amorphous InGaZnO4 quenched at 270 K/ps, Zn atom (bonded to 4 O at 1.99 to 2.05 Å), quenched structure 4, no defects; r2SCAN with semicore states (remark: such values missed their lab check; a learned potential made the glass); ⁶⁷Zn quadrupole coupling constant (C_Q) 24.2 MHz
amorphous indium zinc oxide with an atomic In:Zn ratio of 1:5, Zn atom (bonded to 4 O at 1.94 to 2.06 Å) (the higher in coupling of 2 such), quenched structure 2, no defects; LAK on r2SCAN geometries (remark: such values missed their lab check; a learned potential made the glass); ⁶⁷Zn quadrupole coupling constant (C_Q) 19.8 MHz
non-crystalline In–Ga–Zn oxide with [In]:[Ga]:[Zn] = 1:3:6, Zn atom (bonded to 5 O at 1.91 to 2.27 Å), quenched structure 1, no defects; LAK on r2SCAN geometries (remark: such values missed their lab check; a learned potential made the glass); ⁶⁷Zn quadrupole coupling constant (C_Q) 23.3 MHz
non-crystalline In–Ga–Zn oxide with [In]:[Ga]:[Zn] = 2:2:1, Zn atom (bonded to 3 O at 1.88 to 1.98 Å), quenched structure 3, no defects; HSE06 on r2SCAN geometries (remark: such values missed their lab check; a learned potential made the glass); ⁶⁷Zn quadrupole coupling constant (C_Q) 47.1 MHz
amorphous gallium zinc oxide with an atomic Ga:Zn ratio of 1:2, Zn atom (bonded to 4 O; 2.42 Å from the defect) at interstitial H (charge -1; as a hydroxyl; nearest metals Zn at 2.4 Å, Ga at 2.4 Å, Zn at 2.4 Å, Zn at 2.7 Å and Zn at 2.7 Å); r²SCAN (remark: such values missed their lab check; a learned potential made the glass; metals trap two of the electrons, and in HSE06 such forms are almost never as stable as charge +1); ⁶⁷Zn quadrupole coupling constant (C_Q) -12.0 MHz; EFG tensor asymmetry 0.36
non-crystalline In–Ga–Zn oxide with [In]:[Ga]:[Zn] = 5:1:6, Zn atom (bonded to 4 O; 3.77 Å from the defect) at interstitial H (charge -1; as H on metal; nearest metals Zn at 1.7 Å, Zn at 1.8 Å, Zn at 2.7 Å, Zn at 3.1 Å and Zn at 3.2 Å); LAK on r2SCAN geometries (remark: such values missed their lab check; a learned potential made the glass; usually not the lowest form at this charge); ⁶⁷Zn quadrupole coupling constant (C_Q) 30.1 MHz
amorphous In-Ga-Zn oxide (In:Ga:Zn = 2:1:2), Zn atom (bonded to 5 O; 3.01 Å from the defect) at an O vacancy (charge 0; the missing O was bonded to 2 Ga and 1 Zn; nearest metals Ga at 1.4 Å, Ga at 1.7 Å, Zn at 2.0 Å, Zn at 3.0 Å and In at 3.2 Å); r²SCAN (remark: such values missed their lab check; a learned potential made the glass); ⁶⁷Zn quadrupole coupling constant (C_Q) -11.4 MHz; EFG tensor asymmetry 0.60
non-crystalline In–Ga–Zn oxide with [In]:[Ga]:[Zn] = 3:1:2, Zn atom (bonded to 5 O; 3.92 Å from the defect) at an O vacancy holding two H (charge 0; as two H on metals; the missing O was bonded to 2 In, 1 Ga and 1 Zn; nearest metals In at 2.1 Å, In at 2.1 Å, Ga at 2.3 Å, Zn at 2.8 Å and Ga at 3.3 Å); LAK on r2SCAN geometries (remark: such values missed their lab check; a learned potential made the glass; includes a lasting rearrangement of the glass; the sign means little, as η is near 1); ⁶⁷Zn quadrupole coupling constant (C_Q) 26.4 MHz
amorphous In-Ga-Zn oxide (In:Ga:Zn = 3:1:1), Zn atom (bonded to 4 O; 2.66 Å from the defect) at an O vacancy (charge +2; the missing O was bonded to 1 In and 2 Ga; nearest metals Ga at 2.0 Å, In at 2.1 Å, Ga at 2.3 Å, Zn at 2.7 Å and In at 3.4 Å); r²SCAN (remark: such values missed their lab check; a learned potential made the glass); ⁶⁷Zn quadrupole coupling constant (C_Q) -15.1 MHz; EFG tensor asymmetry 0.65
non-crystalline In–Ga–Zn oxide with [In]:[Ga]:[Zn] = 5:1:3, Zn atom (bonded to 4 O; 3.93 Å from the defect) at interstitial H (charge -1; as H on metal; nearest metals Zn at 1.7 Å, In at 1.7 Å, Zn at 2.5 Å, In at 3.1 Å and In at 3.3 Å); LAK on r2SCAN geometries (remark: such values missed their lab check; a learned potential made the glass; usually not the lowest form at this charge); ⁶⁷Zn quadrupole coupling constant (C_Q) -24.4 MHz
amorphous indium zinc oxide with an atomic In:Zn ratio of 1:2, Zn atom (bonded to 4 O; 3.69 Å from the defect) at interstitial H (charge -1; as H on metal; nearest metals Zn at 1.7 Å, Zn at 1.8 Å, In at 2.1 Å, Zn at 3.1 Å and Zn at 3.7 Å); LAK on r2SCAN geometries (remark: such values missed their lab check; a learned potential made the glass; usually not the lowest form at this charge); ⁶⁷Zn quadrupole coupling constant (C_Q) 42.6 MHz
amorphous In-Ga-Zn oxide (In:Ga:Zn = 2:1:3), Zn atom (bonded to 4 O; 3.48 Å from the defect) (the higher in coupling of 2 such) at an O vacancy (charge 0; the missing O was bonded to 2 In and 1 Zn; nearest metals Zn at 1.7 Å, In at 1.9 Å, In at 2.1 Å, In at 3.3 Å and Zn at 3.5 Å); LAK on r2SCAN geometries (remark: such values missed their lab check; a learned potential made the glass; it may ionize in a larger cell); ⁶⁷Zn quadrupole coupling constant (C_Q) 23.6 MHz